DFT results

When AgAl (space group R-3m, No. 166) is calculated with PET-MAD-S 1.6 (machine-learned potential), the formation energy is -0.02 eV per atom.
We ran PBEsol on a neutral vacant Cu site (site 2 of 4) in AuCu<sub>2</sub>I<sub>3</sub> (space group P3m1, No. 156) (36-atom supercell) and found that its calculated widest gap near the Fermi level is 0.618 eV and its calculated gap between filled and empty levels is 0.000 eV.
We ran EAM (force field) on Co<sub>4</sub>PdPtNi<sub>8</sub> (space group P2/m, No. 10) and found that its volume is 11.6 Å³ per atom.
When In<sub>2</sub>Al<sub>2</sub>GaAs<sub>4</sub>Sb (space group Cm, No. 8) is calculated with PET-OMAD-S (machine-learned potential), the formation energy is -0.25 eV per atom.
When the (100) surface of SrCoNiAs2 (space group I-4m2) (4.0 Å film) is calculated with PBE, the mean distance to the nearest neighbour is 2.421 Å, the distance between the film's outermost nuclei is 3.265 Å and the shortest distance between two atoms is 2.241 Å.
When a substitutional O impurity at the C site (next to 6 Mo) in WMo<sub>3</sub>C<sub>4</sub> (space group P6<sub>3</sub>/mmc, No. 194) (1-in-16 replacement) is calculated with PBEsol, the density of states within about 0.4 eV of the Fermi level is 0.291 states/eV per atom.
When the (101) face of CoNiSi<sub>4</sub> (space group P4/mmm, No. 123) (12.4 Å thin film) is calculated with PBE, the surface energy is 1.31 J/m².
We ran BLYP on Li substituting for Mg (site 1 of 3) in Mg7Ti (space group P-6m2) (1 in 21) (remark: doubtful) and found that its net spin moment of the cell is 4.802 μB.
We ran r²SCAN+D3(BJ) on Al substituting for Sn in SnPtS2Se2 (space group P3m1) (1 in 4) and found that its lattice constant a is 3.672 Å, its lattice constant c is 10.95 Å, its mean distance from the doped site to its 6 nearest neighbours is 2.511 Å and its change in volume per atom is -5.168 %.
When Ge<sub>2</sub>C<sub>3</sub> (space group R3m, No. 160) is calculated with rev-vdW-DF2, the lattice constant a is 2.907 Å, the lattice constant c is 46.58 Å, the density is 5.297 g/cm³, the mean distance to the nearest neighbour is 1.807 Å and the mean spacing of the layers is 15.53 Å.
When Si<sub>3</sub>C (space group P-1, No. 2) is calculated with optB88-vdW, the density of states within about 0.4 eV of the Fermi level is 0.111 states/eV per atom.
When diamond cubic elemental silicon is calculated with PBE, the highest zone-centre vibration of the computed cell is 503.2 cm⁻¹.
We ran rSCAN on neutral interstitial N in In<sub>4</sub>CN<sub>3</sub> (space group Pm-3m, No. 221) (32-atom supercell) (remark: doubtful) and found that its density of states within about 0.4 eV of the Fermi level is 0.207 states/eV per atom.
When a substitutional Cl impurity at the O site in zircon-type lanthanum(III) phosphate (1-in-24 replacement) is calculated with PBE, the net spin moment of the cell is 1 μB and the largest spin moment on one atom is 0.121 μB.
When the (11-20) face of RuCuAl<sub>4</sub> (space group R-3m, No. 166) (8.2 Å thin film) is calculated with r2SCAN, the density of states within about 0.2 eV of the Fermi level is 0.442 states/eV per atom.
We ran r2SCAN on a neutral vacant Ti site in TiNi<sub>5</sub> (space group F-43m, No. 216) (supercell of 24 atoms, under nickel-rich conditions) and found that its formation energy is 3.93 eV.
When Sn<sub>8</sub>Se<sub>3</sub>S<sub>5</sub> (space group Cm, No. 8) is calculated with MACE-MPA-0 (machine-learned potential) (remark: doubtful: it includes the strain energy of another functional's geometry), the formation energy is -0.44 eV per atom.
We ran PBEsol on neutral antisite Th on the Y sublattice in YTh<sub>3</sub> (space group Pm-3m, No. 221) (32-atom supercell) and found that its density of states within about 0.4 eV of the Fermi level is 1.571 states/eV per atom.
We ran PBEsol on the (11-20) face of NiCoO<sub>2</sub> (space group R-3m, No. 166) (8.3 Å thin film) and found that its work function is 4.58 eV.
We ran PET-MAD-S 1.6 (machine-learned potential) on Zr2CSe (space group R-3m) and found that its volume is 16.6 Å³ per atom.
When the (110) surface of MoB4 (space group Immm) (10.2 Å film) is calculated with LDA (remark: doubtful: it includes the strain energy of another functional's geometry), the surface energy is 2.33 J/m².
We ran LDA on the (010) surface of Pt2GeSi (space group Pmc21) (6.0 Å film) and found that its density of states within about 0.2 eV of the Fermi level is 0.523 states/eV per atom.
We ran PW91 on chromium tetraboride (CrB<sub>4</sub>) (space group Immm, No. 71) and found that its density of states within about 0.4 eV of the Fermi level is 0.133 states/eV per atom.
We ran PBEsol on TiSiN<sub>2</sub>O (space group Cc, No. 9) and found that its formation energy is -1.80 eV per atom.
We ran WC on the (100) face of MnVO<sub>4</sub> (space group Pmn2<sub>1</sub>, No. 31) (8.6 Å thin film) and found that its largest spin moment on one atom is 3.805 μB.
We ran PBE0 on LuYTa<sub>2</sub>O<sub>8</sub> (space group C2, No. 5) and found that its calculated widest gap near the Fermi level is 6.526 eV and its calculated gap between filled and empty levels is 6.526 eV.
We ran r2SCAN on a neutral Cl vacancy (5-fold site) in Li6VCl8 (space group Fm-3m) (30-atom cell) and found that its mean outward shift of the defect site's first shell of neighbours is 0.024 Å and its largest shift of a host atom is 0.167 Å.
When AlIn<sub>2</sub>GaP<sub>3</sub>As (space group Cm, No. 8) is calculated with PBE, the formation energy is -0.35 eV per atom.
We ran PBEsol on a neutral N vacancy (site 8 of 8) in GeSi2N4 (space group Pm) (28-atom cell) (remark: doubtful) and found that its net spin moment of the cell is 0.439 μB and its largest spin moment on one atom is 0.121 μB.
We ran PBE on NiCu<sub>4</sub> (space group C2/m, No. 12) and found that its shortest distance between two atoms is 2.528 Å.
When the (10-10) face of delafossite copper indium oxide (5.8 Å thin film) is calculated with PBE, the surface energy is 1.18 J/m².
When Fe6Co5Ni (space group Cmmm) is calculated with EAM (force field), the lowest optical phonon at the zone centre (negative if imaginary) is 68.40 cm⁻¹.